According to DFT (PBEsol), Co_4/β-Si3N4(10-10), NH2 density 4.5 nm⁻², NH density 4.5 nm⁻² (lowest-energy isomer identified, without surface reaction) (remark: the same calculation in r2SCAN+rVV10 missed its lab check; an atom lies within the surface) has a formation energy per atom relative to the bulk metal of 2.47 eV, an average binding energy per atom of the supported cluster, free-atom reference (positive = bound) of 3.35 eV and an E_2 + E_2 − EN (adsorbed clusters, N the total number of atoms) of 3.07 eV.